Computed values

## dimerized (100) surface of Si$_{0.5}$Ge$_{0.5}$ with (2×1) periodicity and one chlorine atom adsorbed on each dimer atom, surface Si atom (bonded to Ge and Si, and to 2 O of the adsorbate; 2.9 Å below the adsorbate-free surface's top heavy atom) beside reacted O3 (split into 2 × O (on Si) and O (on Ge and Si)), surface coverage 0.82 nm⁻²
HSE06 ΔSCF on r2SCAN+rVV10 geometries results
remark: one random arrangement of the alloy; other products may be lower
BE(Si 2p3/2) relative to E$_{vac}$ of the surface prior to adsorption (single-line experimental calibration): 106.68 eV
ΔE$_B$(Si 2p3/2) relative to the substrate line: 1.25 eV